Computed values

According to HSEsol, Cd4ZnS3Se2 [R3m] has a theoretical band gap of 1.68 eV.
At the r²SCAN level, monoclinic Mg3Cd2O5 [C2/m] shows a lowest ω_opt(Γ) (< 0 if imaginary) of 122.8 cm⁻¹, a lattice thermal conductivity at 300 K, averaged over x, y and z of 6.028 W/(m K) and a mean phonon thermal conductivity κph at 300 K, excluding phonon-isotope scattering of 6.101 W/(m K).
At the PBEsol level, trigonal Al2NP [P3m1] shows a volume of 14.9 Å^3/atom.
At the HSE06 level, rhombohedral GaAl6N3As4 [R3m] shows a DOS near EF (about ±0.4 eV) of 0.052 states/eV per atom.
According to HSE06, monoclinic MgBe2SeS2 [Cc] has a volume of 17.8 Å^3/atom.
At the WC level, Li2O [Fm-3m] (-4.5% biaxial strain in the (110) plane, other dimensions held) shows a ΔE vs. the undeformed cell of 23.19 meV/atom and a mean biaxial stress (tension positive) of -11.01 GPa.
At the r²SCAN level, trigonal CsSrBiBr6 [P312] (+1.6% biaxial strain in the (11-20) plane, other dimensions held) shows a mean distance to the closest neighbouring atom of 2.997 Å, a minimum first-shell coordination distance d_min of Sr of 3.065 Å and a longest center-to-vertex distance in the Sr coordination polyhedron of 3.068 Å.
At the PBEsol level, tetragonal Ti2TaIn [P4/mmm] shows a lowest ω_opt(Γ) (< 0 if imaginary) of 121.0 cm⁻¹, a ρph(300 K) in the ab plane of 26.84 micro-ohm cm, a phonon contribution to the c-axis resistivity at 300 K of 62.72 micro-ohm cm, an electron-phonon coupling parameter of 0.544 and an electron mean free path at 300 K of 3.284 nm.